| crystal | space group | case | functional | volume [Å³/atom] |
|---|---|---|---|---|
| Sr₆SnGeO₂ | Pmma, No. 51 | 33% unlike-species pairs, Pmma ordering | SevenNet-l3i5 (machine-learned potential) | 27 |
| GeSi₃O₈ | C2, No. 5 | - | r2SCAN | 14 |
| NiRu₃Si₈ | Pm3̄m, No. 221 | - | LAK | 15 |
| ScBi2GaO6 | R3 | -1% uniaxial strain along [0001] | PBE | 13 |
| Ti₂Ni₂GeSi | P2₁/m, No. 11 | +1% equibiaxial strain in (010) | LDA | 13 |
| Ga₅P₃As₂ | R3m, No. 160 | - | PET-OMat-S (machine-learned potential) | 22 |
| CoPd₃Fe₂ | Amm2, No. 38 | - | EAM (force field) | 13 |
| ZrVN₂ | Pmmm, No. 47 | - | SevenNet-0 (machine-learned potential) | 11 |
| ScGe₂SbSe₅ | P3m1, No. 156 | - | rev-vdW-DF2 | 24 |
| In3P2Sb | P3m1 | - | r2SCAN | 29 |
| MoSeTe | P6̄m2, No. 187 | - | PET-MAD-S 1.6+D3(BJ) (machine-learned potential) | 23 |
| Cu₂OSe | P4̄m2, No. 115 | -0.8% equibiaxial strain in (001) | PET-OMat-S (machine-learned potential) | 15 |
| Ta₂NbWC₄ | P6̄m2, No. 187 | -1% equibiaxial strain in (0001) | PBEsol | 11 |
| CoNi₂Si₆ | P3̄m1, No. 164 | -0.5% equibiaxial strain in (0001) | PET-OMat-S (machine-learned potential) | 13 |
| skutterudite CeRu₄P₁₂ | - | at 6 GPa | MACE-MPA-0 (machine-learned potential) | 15 |
| Ba₂TiSnO₆ | P4/mmm, No. 123 | - | PBE | 14 |